DFT results

Formula  Space group  Functional  Volume [A^3/atom]
Rb3LiPa2S6  C2/m  r²SCAN+rVV10  27.7
Sc2NiRh  #123  r2SCAN meta-GGA  16.1
PuGeOSe2  P21/m  r2SCAN meta-GGA  20.1
La3BN3  P4/mmm  r2SCAN meta-GGA  16.5
Rb2Pd3S4  #70  r2SCAN meta-GGA  25.0
SrCu4Au3O12  #204  r2SCAN meta-GGA  10.5
Sc2Mn3Ni  #194  r2SCAN meta-GGA  15.9
Pd3Ge  #62  r2SCAN meta-GGA  15.2
Nb2V3Fe  #194  r2SCAN meta-GGA  14.6
Sr2Pd3AuZn4  #115  r2SCAN meta-GGA  20.1
V8Os  #139  r2SCAN meta-GGA  13.3
HfTa4Nb2  #40  r2SCAN meta-GGA  18.9
CsLiFe2Cl6  P1  r²SCAN+U+rVV10  28.1
Ti4Co9  R-3m  r2SCAN meta-GGA  12.4
La2GaBi4  #115  r²SCAN+rVV10  30.9
Pt2CuZn3  #164  r2SCAN meta-GGA  13.7